{"compound": "Si(OSiH3)2(OH)-OH cluster model of SiO2 at the second transition state of Si–O cleavage by HF(aq) with H3O⁺(aq)", "system": "3 further explicit waters, etchant at 1 mol/L, its parts already together, associative path; at this point: H transfer", "method": "B3LYP-D4/C-PCM", "d(Si–O) for the bond to the leaving group [Å]": 1.662, "imag. freq. (abs. value) [cm-1]": 518}
{"compound": "interstitial molecular O2 in amorphous indium zinc oxide (In:Zn = 2:1)", "system": "at a site beside a void where it rests at charge 0 as a triplet O2 molecule, with O bonded to Zn at 2.18 Å, In at 2.62 Å, and O bonded to In at 2.59 Å", "method": "DFT-HSE06", "remark": "a learned potential made the glass; not checked against measurements, and a related check on crystals missed; one site in one model; includes a lasting rearrangement of the glass", "effective correlation energy U [eV]": 0.96}
{"compound": "CN(ads) on CoSi(100), mixed Co–Si termination", "system": "1.17 nm² cell", "method": "optB88-vdW//rev-vdW-DF2", "remark": "not checked against measurements; the surface itself rearranges; at best metastable in rev-vdW-DF2", "mean formation energy per adsorbate at 12.8 per nm², referenced to CH4(g), NH3(g) and H2(g) [eV]": 3.00}
{"compound": "SiHI on Ni-terminated δ-Ni2Si(100), axes b < a < c", "method": "RPBE//rev-vdW-DF2", "remark": "the same calculation in rev-vdW-DF2 missed its lab check", "formation energy (gas-phase references: SiH4, HI, H2) [eV]": -1.70}
{"compound": "hydrogen transfer from adsorbed BHN(C(CH3)(NCH3))(CH3) to the Ni(111) surface leaving adsorbed BN(C(CH3)(NCH3))(CH3)", "method": "optB88-vdW//rev-vdW-DF2", "remark": "not checked against measurements", "reaction energy at infinite separation of the adsorbed species [eV]": -0.38}
{"compound": "HMe-amd adsorbed on Al/Co-terminated CoAl(110)", "system": "HMe-amd: N,N'-dimethylacetamidine", "method": "detailed balance with unit sticking on r²SCAN+rVV10//rev-vdW-DF2", "remark": "the same calculation in rev-vdW-DF2 missed its lab check on binding energies; the slab's lower magnetic state isn't used", "log10 k_des(200 °C) in s⁻¹": -2.3, "log10 k_des(300 °C) in s⁻¹": 1.6, "log10 k_des(400 °C) in s⁻¹": 4.3}
{"compound": "gas-phase reaction GeH3(NiPr2) → GeH4 + iPrN=CMe2", "method": "CCSD(T)//PBE0-D3(BJ)", "remark": "not checked against measurements", "single-step barrier height in enthalpy at 298 K [kJ/mol]": 302.1}
{"compound": "bimolecular gas-phase exchange ZrCl4 + BH3 → ZrHCl3 + BH2Cl", "method": "CCSD(T)//ωB97X-D3(BJ)", "remark": "not checked against measurements", "ΔH of reaction at 298 K [kJ/mol]": 104.1}
{"compound": "Si(111) with top-site H termination (one H per top Si atom) and 2.6 Br per nm² substituted for H", "system": "reaction H(surface) + HBr(g) → Br(surface) + H2(g), 1.15 nm² cell", "method": "r²SCAN+rVV10", "remark": "this method missed its lab check on metals", "mean differential reaction energy over the range from zero to this coverage [eV]": -0.96, "average reaction energy from 0.9 per nm² to this coverage [eV]": -0.95}
{"compound": "clean GaN(000-1)-(2×2) surface with Ga adatoms", "system": "reaction H2(g) → H* + H* (dissociative adsorption; H goes to the N rest atom and H to the Ga adatom) at an adatom and the nearest rest atom (bare Ga and bare N), 1.05 nm² cell", "method": "r²SCAN+rVV10", "transition-state Bader charge of the reacting N atom [e]": -1.52, "transition-state Bader charge of the reacting Ga atom [e]": 1.41}
{"compound": "amorphous InGaZnO4", "system": "O atom (bonded to 1 In, 1 Ga and 2 Zn; to 1 In, 1 Ga and 1 Zn without the defect; 3.73 Å from the defect) at an O vacancy holding one H (charge -1; as H on metal; the missing O was bonded to 1 In, 1 Ga and 1 Zn; nearest metals In at 1.8 Å, Zn at 1.9 Å, Ga at 2.1 Å, In at 2.7 Å and In at 3.5 Å)", "method": "DFT-r2SCAN", "remark": "such values missed their lab check; a learned potential made the glass; it may ionize in a larger cell; metals trap two of the electrons, and in HSE06 such forms are almost never as stable as charge +1", "¹⁷O quadrupole coupling C_Q (eQV_zz/h) [MHz]": -2.16, "quadrupole asymmetry parameter η": 0.80}
{"compound": "NH3 on an a-Ta2O5 surface with an OH density of 4.7 nm⁻²", "system": "coverage 0.79 per nm², intact", "method": "r²SCAN+rVV10", "remark": "one small patch, and a learned potential made the glass; the surface is metastable, as it has a lower form", "surface preparation energy (distortion to the adsorption geometry) [eV]": 0.29, "E(adsorbate in adsorbed geometry) − E(relaxed free adsorbate) [eV]": 0.01, "E_int between the deformed adsorbate and surface [eV]": -1.42, "non-local van der Waals contribution to the adsorption energy [eV]": -0.14, "change in vibrational zero-point energy (ZPE) due to adsorption [eV]": 0.12, "highest-frequency harmonic mode of the adsorbate [cm-1]": 3588}
{"compound": "L21 Ni2ScAl", "system": "(111) top surface, current in that plane and perpendicular to [10-1], single crystal with fully diffuse surfaces", "method": "r²SCAN + a Boltzmann size-effect model", "remark": "not checked against measurements; its bulk resistivity comes from a calculation that missed its lab check", "resistivity of a 5 nm wide square wire at 295 K [μΩ cm]": 35.0, "resistivity of a 10 nm wide square wire at 295 K [μΩ cm]": 23.8, "resistivity of a 20 nm wide square wire at 295 K [μΩ cm]": 18.4}
{"compound": "carbon segregated at the Rh(111)∥Ti(0001) coincidence interface", "system": "one solute atom per 1.00 nm², matched at 16:13 surface cells, rotated by 13.9°, Ti strained by 1.6% and 1.6%", "method": "DFT-PBEsol", "remark": "the same calculation in r2SCAN missed its lab check; an idealized interface, with no sites tried inside the Ti; a lower structure may exist; the conductor would break within itself first", "effect of solute on work of separation, per solute atom, Rice-Wang (positive = cohesion-enhancing, negative = embrittling), Rh-side fracture surface carrying the solute [eV]": 0.01}
{"compound": "the reaction SiClI3* → SiClI2* + I* on Si-terminated TaSi2(10-12)", "method": "harmonic transition-state theory on RPBE//rev-vdW-DF2", "log10 of the fraction of gas-phase collisions with the surface that lead to reaction at 300 °C": -10.0}
{"compound": "rutile TiO2", "system": "(111) film strained 50% of the way to the lattice of MoO2, space group C2/c", "method": "HSE06 on r²SCAN+rVV10 geometries", "remark": "not checked against measurements", "calculated energy band gap [eV]": 3.49}
{"compound": "Pca2_1 Hf0.5Zr0.5O2:(La,Y) with 6.25% La and 6.25% Y on the cation sublattice and 3.12% charge-compensating V_O on the O sublattice", "system": "stress-free, one quasi-random Hf14Zr14La2Y2O62 cell", "method": "DFT (LDA)", "remark": "not checked against measurements", "unit-cell parameter a [Å]": 5.212, "cell parameter b [Å]": 5.052, "lattice constant c [Å]": 5.100}
{"compound": "A15 Mo3Ir", "method": "DFT-PBEsol", "remark": "not checked against measurements; the lattice has imaginary phonons at 295 K in one or more functionals", "total Fermi surface area, summed over both spins [Å⁻²]": 37.6, "Fermi velocity averaged over the Fermi surface [×10⁵ m/s]": 3.77, "density of states at the Fermi level [states/(eV atom)]": 1.21}
{"compound": "SiI3CH3 adsorbed on Si-terminated PtSi(011) (axes b < a < c)", "method": "detailed balance with unit sticking on r²SCAN+rVV10//rev-vdW-DF2", "remark": "the same calculation in rev-vdW-DF2 missed its lab check on binding energies", "log10 k_des(200 °C) in s⁻¹": 10.0, "log10 k_des(300 °C) in s⁻¹": 11.2, "log10 k_des(400 °C) in s⁻¹": 12.0}
{"compound": "Mo (molybdenum)", "system": "Ga at a substitutional site (Ga_Mo)", "method": "DFT-r2SCAN", "remark": "the same calculation in PBEsol missed its lab check", "elastic dipole P, with Pij = P δij (positive for expansion of the host) [eV]": -2.4}
{"compound": "gas-phase ion-pair formation e⁻ + RhMeCl → RhCl⁻ + CH3⁺ + e⁻", "method": "PBE0-D3(BJ)//ωB97X-D3(BJ)", "remark": "not checked against measurements", "0 K thermochemical threshold energy [eV]": 10.62}
{"compound": "an adlayer of NH2 on Rh(211)", "system": "1.07 nm² cell", "method": "rev-vdW-DF2", "remark": "the surface itself rearranges; lies above a mixture of thinner and denser layers in rev-vdW-DF2", "electron work function at a surface coverage of 13.1 nm⁻² [eV]": 2.42, "q_Bader per adsorbate (average, 13.1 nm⁻²) [e]": -0.32}
{"compound": "reaction Mo((CH3)3CN)* → Mo(CH3C(CH2)(CH3)N)* + H* on Mo/Si-terminated tetragonal MoSi2(110)", "method": "harmonic transition-state theory on r²SCAN+rVV10//rev-vdW-DF2", "remark": "the same calculation in rev-vdW-DF2 missed its lab check on barriers; the barrier may be too low, as DFT didn't follow the whole path", "log₁₀ of the forward rate constant kf (s⁻¹) at 200 °C": -1.4, "log₁₀ of the forward rate constant kf (s⁻¹) at 300 °C": 1.0, "log₁₀ of the forward rate constant kf (s⁻¹) at 400 °C": 2.7, "log10 of the backward rate constant in site⁻¹ s⁻¹ at 300 °C and unit coverages": 3.0}
{"compound": "amorphous Ga-Zn oxide (Ga:Zn = 5:1)", "system": "Ga atom (bonded to 5 O; 3.84 Å from the defect) at an O vacancy holding two H (charge +2; as one H on metal and a hydroxyl; the missing O was bonded to 2 Ga and 2 Zn; nearest metals Ga at 1.8 Å, Zn at 2.2 Å, Ga at 2.3 Å, Zn at 2.5 Å and Ga at 3.2 Å)", "method": "LAK on r²SCAN geometries", "remark": "such values missed their lab check; a learned potential made the glass", "⁷¹Ga C_Q [MHz]": -24.6}